Simulation summary

compound	symmetry	method	formation energy [eV per atom]
WV3C4 (tungsten vanadium carbide)	Pmm2, No. 25	TM	-0.16
ZrAs	P63mc	DFT-LDA	-0.36
double half-Heusler Ti2Ni2InSb	-	HSE06 hybrid DFT	-0.56
La-Y-Bi compound LaYBi2	R-3m, No. 166	r2SCAN+SOC	-1.21